Calculated properties

YIn2GaAl3N7 (space group Cm)
functional: HSE12s
remark: doubtful: it includes the strain energy of another functional's geometry
energy of mixing from In3GaAl3N7 and Y3GaAl3N7 in the Cm structure: -2.983 meV/atom